Computed values

Compound & Space group & System & Method & Remark & Result \\
\hline
gaseous Te(NMe2)⁺ & - & singlet, cation of: (dimethylamido)tellurium & ωB97X-D3(BJ) & - & Hirshfeld charge on the Te atom 0.61 e; Hirshfeld charge on the dimethylamido ligand 0.39 e \\
monoclinic HfO2 & P21/c, monoclinic & (C(O)–Ti(Hf)) defect complex, charge +2, at a 3-fold site of O, C1 symmetry, local vibrational mode: the only one & r2SCAN & - & share of the mode's kinetic energy (on the defect's C) 0.70; share of the mode's kinetic energy (on an O 1.47 Å from the defect's C) 0.14; share of the mode's kinetic energy (on an O 1.49 Å from the defect's C) 0.08; share of the mode's kinetic energy (on a Ti 1.97 Å from the defect's C) 0.03 \\
adsorbed Si2H6 on the Ni-terminated (100) surface of δ-Ni2Si (axis convention b < a < c) & - & - & detailed balance with unit sticking on rev-vdW-DF2 & this method missed its lab check on binding energies & log10 of the desorption rate constant in s⁻¹ (200 °C) -14.2; log10 of the desorption rate constant in s⁻¹ (300 °C) -8.6; log10 of the desorption rate constant in s⁻¹ (400 °C) -4.7 \\
α-Al2O3 & R-3c & P on Al's site, charge 0, atom: P with 3 O at 1.73 Å, part of the defect & PBEsol ΔSCF on r2SCAN geometries & such values missed their lab check, which had only other elements & core-level P 2p binding-energy shift (relative to P on Al's site at charge +2) -3.62 eV \\
ordered Hf0.5Zr0.5O2 & P-1, triclinic & Si(Zr), ordered phase of the alloy & G₀W₀@r2SCAN + r2SCAN relaxation energies & the host's gap may be too narrow; not converged with the cell's size; not checked against measurements & transition level above valence band (-1/-2) 5.12 eV \\
low-density a-InGaZnO4 (ρ = 5.24 g/cm³) & - & Zn atom (bonded to 4 O at 1.87 to 2.10 Å), defect-free, melt-quenched sample 7 & LAK on r2SCAN geometries & such values missed their lab check; a learned potential made the glass & quadrupole coupling C_Q of ⁶⁷Zn -30.2 MHz \\
Ti + Sr system (two neutral atoms in free space) & - & lowest-lying state found, central collision (b = 0), energy in the centre-of-mass frame & scalar-relativistic CCSD(T) & not checked against measurements & distance of closest approach (at 10 eV) 1.663 Å; distance of closest approach (at 30 eV) 1.368 Å; distance of closest approach (at 100 eV) 1.066 Å; distance of closest approach (at 300 eV) 0.815 Å; distance of closest approach (at 1000 eV) 0.566 Å \\
N + La system (two neutral atoms in free space) & - & lowest-lying state found, central collision (b = 0), energy in the centre-of-mass frame & scalar-relativistic CCSD(T) & not checked against measurements & distance of closest approach (at 1 eV) 1.388 Å; distance of closest approach (at 3 eV) 1.349 Å; distance of closest approach (at 10 eV) 1.255 Å; distance of closest approach (at 30 eV) 1.112 Å; distance of closest approach (at 100 eV) 0.905 Å; distance of closest approach (at 300 eV) 0.678 Å \\
rutile TiO2 & - & (101) film at -1% biaxial strain, space group P21/c, the ideal rutile cell's axes, single domain at 0 K and fixed strain & r2SCAN+rVV10 with its own Born charges and ε∞ & this method missed its lab check; functionals disagree over twofold along one direction; undoped rutile TiO2 comes out much too soft & static permittivity along a 198; static permittivity along b 183; static permittivity along c 289 \\
ligand-exchange channel leading from Si(CH3)3(N(CH3)2) + SiH2Cl2 to SiCl(CH3)2(N(CH3)2) + SiH2ClCH3 in the gas phase & - & - & ωB97X-D3(BJ) & - & reaction entropy at 298 K and 1 bar 2.5 J/(mol K); zero-point contribution to the reaction enthalpy 1.4 kJ/mol \\
Al-doped InGaZnO4 (R3m, 25% of In sites substituted, 3.1×10²¹ cm⁻³) & - & layered Ga/Zn ordering, periodically repeated neutral impurities, r2SCAN lattice of the pure host crystal, spin-orbit coupling not included & HSE06 on r2SCAN geometries & not checked against measurements & band velocity relative to the undoped band's (corrected for the array's band folding, conduction band, at the level that one electron per dopant would reach) 0.96; spectral weight kept by the unfolded band (conduction band, at the level that one electron per dopant would reach) 95 %; share of the band on Al (conduction band, at the level that one electron per dopant would reach) 1.4 %; share of the band on the replaced atom before doping (conduction band, at the level that one electron per dopant would reach) 5.7 % \\
a-SiO2 with a surface OH coverage of 4.1 per nm² & - & reaction O-[C5H15N2Si]* + Hf(NMe2)4 → O-Hf(NMe2)3* + [C5H15N2Si]NMe2 (Hf(NMe2)4 = tetrakis(dimethylamido)hafnium) at a full inhibitor layer of tris(dimethylamino)(methyl)silane (bound by SiMe(NMe2)3 + H* → SiC5H15N2* + C2H7N; 1.4 per nm²), 1.45 nm² supercell, gas pressure 10 Pa & transition-state theory on rev-vdW-DF2//r2SCAN+rVV10 & not checked against measurements; from a constrained structure, not a true saddle; one patch of a glass that a learned potential made; the separated products may be too high; the slab has a lower form; the true top may be higher; with estimated vibrations & log10 of the net rate per site in s⁻¹, ignoring competing reactions (150 °C) -17.4; log10 of the net rate per site in s⁻¹, ignoring competing reactions (250 °C) -15.2; log10 of the net rate per site in s⁻¹, ignoring competing reactions (350 °C) -13.7 \\
splitting of RuO(g) into atomic ruthenium and atomic oxygen & - & - & CCSD(T)//ωB97X-D3(BJ) & not checked against measurements; some of this molecule's thresholds have a large triples correction; an atom's spin-orbit lowering may be too small & bond dissociation energy at 0 K 4.84 eV \\
an isolated pair of neutral Na and Tc atoms & - & lowest electronic state found, relative to the separate atoms & scalar-relativistic ωB97M-V & not checked against measurements & interaction energy (0.2 Å apart) 8866.8 eV; interaction energy (0.25 Å apart) 5471.5 eV; interaction energy (0.3 Å apart) 3561.5 eV; interaction energy (0.35 Å apart) 2441.3 eV; interaction energy (0.4 Å apart) 1748.6 eV; interaction energy (0.45 Å apart) 1285.0 eV \\
the gas-phase dissociation RuCp(dmpd) → Ru(dmpd) + Cp & - & dmpd: 2,4-dimethylpentadienyl & ωB97M-V//ωB97X-D3(BJ) & not checked against measurements & bond dissociation energy at 0 K 5.35 eV \\
gaseous tris(acetylacetonato)iridium (Ir(acac)3) & - & C atom (bonded to H and 2 C; one of 3 alike), isolated molecule & RPBE ΔSCF on r2SCAN+rVV10 geometries & its lab check passed, but lacked some of these elements & core-level C 1s binding energy (from the vacuum level, calibrated to one measured line) 289.10 eV; core-level C 1s binding-energy shift (relative to C bonded to 4 H in gaseous CH4) -1.74 eV \\